First-principles data

RPBE on rescaled rev-vdW-DF2 geometries gives nitrogen ingress at the (100) face of rhodium (the most weakly bound atom of an adsorbed layer of 5.2 N atoms/nm² (3 per cell), with the others left on the surface, from its most stable site up to 2.15 Å deep to that 2.15 to 4.3 Å deep) (remark: not checked against measurements) an overall barrier (without zero-point energy) of 1.81 eV. r²SCAN-D4//ωB97X-D3(BJ) gives the formation of IrH(Me-amd)(CH3O)(CO) from Ir(Me-amd)(CO) and CH3OH by gas-phase oxidative addition (Me-amd: N,N'-dimethylacetamidinate) (remark: the same calculation in ωB97M-V missed its lab check on activation energies) an activation enthalpy at 298 K (from separated reactants, singlet path) of -73.0 kJ/mol. RPBE//rev-vdW-DF2 gives HCl* → Cl* + H* on Al-terminated Al3Ta(110) with 8.6 Cl/nm² preadsorbed (1.4 nm² cell) (remark: the surface itself rearranges; the layer has a lower arrangement that the search missed; may include a further rebuilding of the surface) an activation barrier from the adsorbed reactant of 1.21 eV. r²SCAN+rVV10 predicts that an N atom (bonded to 2 C and Hf; N-C 1.40 to 1.46 Å, N-Hf 2.11 Å; one of 3 alike) of intact adsorbed Hf(NEt2)4 on Ru(0001), with a quarter layer of O in hcp hollows (2×2) (coverage 0.57 per nm²) has a height above the adsorbate-free surface's top heavy atom of 2.3 Å. DFT-r2SCAN gives an O atom (bonded to 2 Ga and 1 Zn at 1.80 to 1.98 Å) in amorphous GaZnO_x (Ga/Zn = 1/2) (defect-free, quenched sample 3) (remark: such values missed their lab check; a learned potential made the glass) a quadrupole coupling C_Q of ¹⁷O of 4.32 MHz and a field-gradient asymmetry η of 0.87. r²SCAN+rVV10 predicts that the band of the antisymmetric N-H stretch of NH2 bonded to Hf (the higher in wavenumber of 2 such; one mode per cell) at the reacting site after the step N-H* + N-Hf(NH2)3* → (N)2Hf(NH2)2* + NH3 (earlier: HfCl4 binds at N-H and loses Cl as HCl, then NH3 replaces the grafted group's Cl with NH2, releasing HCl (three times)) on β-Si3N4(0001) (NH2: 6.0 nm⁻², NH: 6.0 nm⁻²) (1.5 nm² cell) (remark: such values missed their lab check in r2SCAN+rVV10; the product may have lower forms) has a harmonic wavenumber of 3594 cm-1, an anharmonic wavenumber (Morse estimate) of 3436 cm-1 and a harmonic wavenumber with D in place of H of 2646 cm-1. DD-r²SCAN gives the zirconium-zinc pair (Zr(In)–Zn(In)) in bixbyite indium sesquioxide (in its lowest form at each charge) (remark: not checked against measurements) a lowest principal value of the elastic dipole (positive if it expands the crystal) (charge 0) of -5.9 eV, a middle principal value of the elastic dipole (positive if it expands the crystal) (charge 0) of -4.6 eV and a highest principal value of the elastic dipole (positive if it expands the crystal) (charge 0) of -4.3 eV. PBEsol on HSE06 geometries predicts that the zirconium-hafnium pair (Zr(Y)–Hf(Y)) in C-type yttrium(III) oxide (charge +1, spin 1/2, on the Y site with 6 O at a mean 2.28 Å and the Y site with 6 O at a mean 2.28 Å, about C1 symmetry, nucleus: Y with 6 O at 2.24 to 2.36 Å, 3.83 Å from the atom with the most spin) (remark: hardly checked against measurements for such a metal; the isotropic part lacks core polarization) has an isotropic ⁸⁹Y hyperfine coupling a of -8.33 MHz and an axial ⁸⁹Y hyperfine coupling b (A∥ = a + 2b) of -1.66 MHz. r²SCAN on HSE06 geometries predicts that the oxygen-arsenic pair (O(As)–As(Ga)) in cubic gallium(III) arsenide (charge 0, spin 1/2, about C3v symmetry, nucleus: Ga with 4 As at 2.45 to 2.46 Å, 11.96 Å from the atom with the most spin, mean of 3 alike) (remark: this charge is never the stable one; the cell is far too small for this state; rough, as it's sensitive to the k-mesh; the isotropic part lacks core polarization; in a test radical the isotropic part was over 25% off the all-electron value) has an isotropic ⁶⁹Ga hyperfine coupling a of 60.2 MHz and an axial ⁶⁹Ga hyperfine coupling b (A∥ = a + 2b) of 0.58 MHz. DD-PBE0 on HSE06 geometries predicts that the scandium-boron pair (Sc(Al)–B(Al)) in wurtzite aluminum nitride in #186 (charge -1, spin 1/2, about C1 symmetry, nucleus: Al with 4 N at 1.88 to 1.90 Å, 5.31 Å from the atom with the most spin) has a net spin on the atom (in its Voronoi cell) of 0.014 electrons. DFT-r2SCAN gives Sb_Ti substitutional defect in amorphous Ti35Al15N50 (mean over sites) (remark: a learned potential made the glass) a Bader charge of Sb of 0.46 e, a Bader volume of Sb of 22.0 Å³, a magnetic moment of Sb of 0 μB and a distance from Sb to its nearest atom of 2.09 Å. PBEsol ΔSCF on r²SCAN+rVV10 geometries predicts that an O atom (in C3NiO3; bonded to C; O-C 1.16 Å; one of 2 alike) of the adsorbed product of the step Ni(CO)4 → Ni(CO)3* + CO* on bare Pt(111) (coverage 0.94 per nm²) (remark: not checked against measurements; the program warned about the relaxation's electronic state; the product may have lower forms) has a core-level O 1s binding-energy shift (relative to O bonded to C in gaseous Ni(CO)4, after adding the adsorbate-free surface's work function) of -3.01 eV. r²SCAN-D4/SMD//B3LYP-D4 predicts that Nb-N scission by HF at an oxidized Nb nitride surface (aqueous, cluster model NbO(OH)2-NHNbO(OH)2) (3 further explicit waters, etchant at 1 mol/L, a path on which the metal first binds the new group) (remark: this method missed its lab check; the change with temperature is unreliable; the metal has fewer neighbors than in many solids, so may react far more easily than its film; the metal may hold too few waters; ωB97M-V's barriers on metals are below measured ones; forms with a further bridge, which can be much lower, were left out) has a log10 of the Eyring rate per bond in s⁻¹ (80 °C, 1 mol/L of etchant) of 8.8. DFT-r2SCAN predicts that carbon at an interstitial site in rhombohedral lanthanum aluminum oxide in #167 has a Bader charge of the C atom (defect charge +4) of 2.25 e, a Bader charge of the C atom (defect charge +3) of 1.58 e, a Bader charge of the C atom (defect charge +2) of 0.91 e, a Bader charge of the C atom (defect charge +1) of 0.54 e, a Bader charge of the C atom (defect charge 0) of -0.14 e and a Bader charge of the C atom (defect charge -1) of -0.67 e. PBEsol + defect scattering theory predicts that the vacancy-carbon pair (v(Al)–C(i)) in monoclinic Al8Mo3 in #12 (vacancy on the 4i Al site whose nearest neighbor is Al at 2.65 Å, cell with β = 101°) (remark: not checked against measurements; only the initial slope, as a whole at.% may add far less; may not be converged with the cell's size) has a residual resistivity in the dilute limit (averaged over directions) of 1960 μΩ cm per at.%. ωB97M-V/SMD//B3LYP-D4 with 12 explicit outer waters predicts that Ru(C3H2O4)2(OH)(H2O)²⁻ (aq) (octahedral, doublet, ligand bound by 4 carboxyl O; ligand, in any protonation state: malonate) has a total intrinsic atomic orbital charge on the outer waters of -0.44 e. ωB97X-D3(BJ) predicts that gaseous MoO(OOSi(OSiH3)3)(OH)Br2 has a dipole moment of 4.47 D. rev-vdW-DF2 gives a bilayer of GaSe-type GaInTe2 (Te-In-Ga-Te from the bottom) on GaSe-type GaInTe2 (Te-Ga-In-Te from the bottom) in AbbA AccA stacking (sites lettered from the bottom, anions in capitals) (remark: not checked against measurements; sensitive to the choice of valence shells) an energy relative to AbbA BaaB stacking of 92.19 meV per unit cell and an interlayer spacing between the facing atomic planes of 4.104 Å. DD-RSH-CAM predicts that a lithium-on-aluminum substitution in monoclinic ordered In0.125Al0.875N in #8 (an ordered alloy, on the 2a site with 4 N neighbours at a mean 1.91 Å) has a distance from the Li atom to its nearest neighbour, N (charge 0) of 1.91 Å, a displacement of the Li atom from the lattice site (charge 0) of 0.20 Å, a distance from the Li atom to its nearest neighbour, N (charge -1) of 2.00 Å, a displacement of the Li atom from the lattice site (charge -1) of 0.23 Å, a distance from the Li atom to its nearest neighbour, N (charge -2) of 2.04 Å and a displacement of the Li atom from the lattice site (charge -2) of 0.01 Å. DD-PBE0 on HSE06 geometries gives the copper-calcium pair (Cu(i)–Ca(Al)) in alpha-aluminium oxide in #167 (charge +2, spin 1, about C1 symmetry, nucleus: O with 4 Al at 1.90 to 2.14 Å and 1 Cu at 1.92 Å, 1.92 Å from the atom with the most spin) an isotropic ¹⁷O hyperfine coupling a of -20.0 MHz, an axial ¹⁷O hyperfine coupling b (A∥ = a + 2b) of -14.1 MHz, a quadrupole coupling eQVzz/h of ¹⁷O of -3.07 MHz and a net spin on the atom (in its Voronoi cell) of 0.144 electrons. rev-vdW-DF2 predicts that hydrogen loss from adsorbed CH3CHCHC (CH3CHCHC* → CH2CHCHC* + H*) on the Mo/Si-terminated (110) slab of tetragonal MoSi2 (remark: not checked against measurements) has a reaction energy (each species adsorbed separately) of 0.39 eV. r²SCAN-D4/SMD//B3LYP-D4 predicts that the aqueous oxidation of the Si-Si bond of Si(NH2)3-SiH3 (a cluster model of silicon-rich nitride) by H2O2 (3 further explicit waters, etchant at 1 mol/L, multistep oxidation) (remark: this method missed its lab check; the change with temperature is unreliable) has a log10 of the Eyring rate per bond in s⁻¹ (80 °C, 1 mol/L of etchant) of 5.5. DFT-HSE06 gives the hydrogen-iron pair (H(i)–Fe(Ga)) in β-gallia in #12 (charge 0, spin 2, on the Ga site with 6 O at a mean 2.00 Å, about C1 symmetry, nucleus: Ga with 4 O at 1.81 to 1.86 Å, 3.38 Å from the atom with the most spin) (remark: the isotropic part lacks core polarization) an isotropic ⁶⁹Ga hyperfine coupling a of 9.51 MHz and an axial ⁶⁹Ga hyperfine coupling b (A∥ = a + 2b) of 0.68 MHz. DFT-r2SCAN gives an O atom (bonded to 2 In and 1 Ga; to 1 In and 2 Ga without the defect; 3.45 Å from the defect) at an O vacancy (charge +2; the missing O was bonded to 3 Ga; nearest metals Ga at 1.8 Å, Ga at 1.9 Å, Ga at 3.3 Å, Ga at 3.5 Å and Ga at 3.6 Å) in amorphous InGaO_x (In/Ga = 1/5) (remark: such values missed their lab check; a learned potential made the glass; includes a lasting rearrangement of the glass) a quadrupole coupling C_Q of ¹⁷O of -3.49 MHz and a field-gradient asymmetry η of 0.83.